DFT results

| Crystal | Space group | System | Method | Remark | Result |
|---|---|---|---|---|---|
| MgZn7Se8 | F-43m | Hf on Mg's site, an ordered alloy | r²SCAN | - | distance between Hf and its nearest neighbor Se in the +2 charge state 2.53 Å; hafnium displacement from the lattice site in the +2 charge state 0.03 Å; distance between Hf and its nearest neighbor Se in the +1 charge state 2.56 Å; hafnium displacement from the lattice site in the +1 charge state 0.03 Å |
| surface-fluorinated monoclinic ZrO2(001) bearing 7.5 bridging fluorine atoms per square nanometer | - | surface Zr atom (bonded to 4 O and 2 F, and to Cl of the adsorbate; 0.9 Å below the adsorbate-free surface's top heavy atom) beside reacted SiMe3Cl (split into C3H9Si (on O) and Cl (on Zr)), coverage 0.93 per nm² | HSE06 ΔSCF on r2SCAN+rVV10 geometries | its lab check passed, but had no case like this; its calibration, in a metal, may not carry over; other products may be lower; less sure for a transition metal in a compound | EB(Zr 3d5/2) (adsorbate-free surface E_vac = 0, calibrated to one experimental line) 188.32 eV |
| amorphous ternary oxide containing indium and gallium in a mole ratio of 1 to 2 | - | O atom (bonded to 1 In and 2 Ga; 3.40 Å from the defect) at an O vacancy holding two H (charge +2; as one H on metal and a hydroxyl; the missing O was bonded to 3 Ga; nearest metals Ga at 1.8 Å, Ga at 2.3 Å, Ga at 2.7 Å, Ga at 3.0 Å and Ga at 3.0 Å) | r²SCAN | such values missed their lab check; a learned potential made the glass | oxygen-17 quadrupolar coupling C_Q 5.48 MHz; asymmetry ηQ of the quadrupole coupling tensor 0.29 |
| Si4O5N2 film on the Si(001) substrate | - | Si atom (bonded to 3 O at 1.62 to 1.68 Å and 1 N at 1.75 Å; 4.4 Å from the defect's centre; 2.8 Å into the amorphous Si4O5N2 from the other interface) at interstitial H (charge +1; 4.9 Å into the amorphous Si4O5N2 from the interface) in a stack | HSE06 ΔSCF | atoms' shifts narrowly missed their lab check; one small model of the interface; the frozen core made Si's shifts 12% too large in test molecules | EB(Si 2p, with defect) − EB(Si 2p, same atom without defect) 0.43 eV |